Simulation summary

Formula	Space group	experiment	Method	Average electron effective mass [m0]
zinc blende BP	F-43m	electron mass 0.67 m_e (zincblende, 300 K)	r2SCAN	0.30